r²SCAN gives Nb3CuC (Cmcm, orthorhombic) a formation energy of -0.30 eV/atom. r²SCAN+rVV10 gives C2H8N4O3 (P21/c) a formation energy of -0.60 eV/atom. r²SCAN gives YRuIrP2 (I-4m2, tetragonal) a formation energy of -1.07 eV/atom. r²SCAN gives Sr3GaGe3 (C2/m, monoclinic) a formation energy of -0.63 eV/atom.